Q: What does r2SCAN give for NiAs-type NbS (P6_3/mmc, hexagonal) (-2.25% axial strain along [11-20] at fixed cross-section)?
A: The theoretical bandgap energy is 0.0 eV.

Task: estimate the r2SCAN result for YGeTaO6 (P-31c).
Answer: theoretical bandgap energy 4.1 eV

Q: What does BEEF-vdW give for orthorhombic Zr2FeRh (Cmmm, orthorhombic)?
A: The theoretical bandgap energy is 0.0 eV.

Q: What does HSE06 give for orthorhombic LuNiO3 (Pnma, orthorhombic)?
A: The theoretical bandgap energy is 0.0 eV.

Q: What does HSE06 give for trigonal Nb4W2Mo3 (P-3m1, trigonal)?
A: The theoretical bandgap energy is 0.0 eV.

Task: estimate the HSE06 result for monoclinic FeTeSe (P2/m, monoclinic).
Answer: theoretical bandgap energy 0.4 eV

Q: What does DD-RSH-CAM give for C2H6O6 (P21/c) (at 1.5 GPa)?
A: The theoretical bandgap energy is 8.5 eV.

Task: estimate the HSE06+D3(BJ) result for trigonal Hf2SnSe6 (P-31m, trigonal).
Answer: theoretical bandgap energy 0.6 eV

Task: estimate the HSE06 result for trigonal BaAuAlF6 (P312, trigonal) (external pressure of 1.5 GPa).
Answer: theoretical bandgap energy 3.4 eV

Q: What does HSE06+D3 give for triclinic C4H8N2O2Se (P-1, triclinic)?
A: The theoretical bandgap energy is 3.4 eV.

Task: estimate the HSE06 result for LiFeF6 (R-3).
Answer: theoretical bandgap energy 3.7 eV

Q: What does HSE06 give for rhombohedral VSn2S6 (R-3, rhombohedral)?
A: The theoretical bandgap energy is 0.0 eV.